YSc5C2 in C2/m was studied in PBEsol (remark: doubtful: it relaxed to a cell whose proportions differ from the given one's by over 8%), where its bulk modulus K equals 73 GPa.
Within PET-MAD-S 1.6 (machine-learned potential), ZrTi6Sb6 in P6/mmm is found to have a bulk modulus K of 97 GPa.
Al5GaSe6 in Cm was studied in rVV10 (remark: doubtful: it relaxed to a cell whose proportions differ from the given one's by over 8%), where its bulk modulus K equals 31 GPa.
YCuSe2 in P2/m was studied in PBEsol, where its bulk modulus K equals 62 GPa.
ordered Ba0.75Sr0.25Po in Pm-3m was studied in PBEsol, where its bulk modulus K equals 29 GPa.
Within PBEsol, Hf3NbCN2 in I4mm is found to have a bulk modulus K of 237 GPa.
Sc3AsSeS in Imm2 was studied in HSE06, where its bulk modulus K equals 95 GPa.
MnCo3Ni4Al8 in I4/mmm was studied in rVV10, where its bulk modulus K equals 166 GPa.